First-principles data

Calculations on the orthorhombic Ag₃SiTe₄(110) surface (Pmn2₁, orthorhombic) (11.3 Å thick film) with GGA-PBEsol yield a surface formation energy of 0.19 J/m^2.

Calculations on orthorhombic HfPd₅Si (Cmmm, orthorhombic) with HSE12 yield a N(E) within ~0.4 eV of EF of 0.179 states/eV per atom.

With GGA-PBEsol, we obtain for the tetragonal Pt₂Sn(100) surface (I4/mmm, tetragonal) (9.8 Å thick film) a theoretical E_gap of 0.00 eV.

Calculations on the orthorhombic FrAuSe(100) surface (Cmcm, orthorhombic) (3.6 Å thick film) with r2SCAN+D4 yield a surface formation energy of 0.24 J/m^2.

Calculations on tetragonal KNa₂VO₄ (I-42m, tetragonal) with GGA-PBEsol (remark: without LO-TO splitting) yield a top zone-centre optical mode of 818 cm^-1.

Calculations on monoclinic In₇AlP₂Sb₆ (Pm, monoclinic) with HSE06 yield a theoretical energy separation between the highest filled and lowest empty states of 0.057 eV.

With r²SCAN, we obtain for Al4Ni (C2/m) a N(E) within ~0.4 eV of EF of 0.326 states/eV per atom.

With GFN1-xTB (tight binding), we obtain for Mg replacing Nb in 2H-NbSe₂ (P6₃/mmc, hexagonal) (1/8 substitution) (remark: doubtful: it relaxed to a cell whose proportions differ from the given one's by over 8%) a N(E) within ~0.4 eV of EF of 1.005 states/eV per atom.

With PET-OMat-S+D3(BJ) (machine-learned potential), we obtain for P replacing S in monoclinic InGaSSe (C2/m, monoclinic) (1/6 substitution) a substitutional energy of 1.61 eV.

With MACE-MPA-0 (machine-learned potential), we obtain for Ba replacing Lu in monoclinic Lu₂Si₂O₇ (C2/m, monoclinic) (1/6 substitution) a substitutional energy of 3.78 eV.

With HSE06, we obtain for Li replacing Zn (site 2 of 3) in orthorhombic Sr₂Au₃Zn₄Al (C222, orthorhombic) (1/12 substitution) a N(E) within ~0.4 eV of EF of 0.371 states/eV per atom.

With HSE06, we obtain for the rhombohedral MgSc₄PtCu₂(10-10) surface (R-3m, rhombohedral) (5.4 Å thick film) a work function φ of 3.32 eV.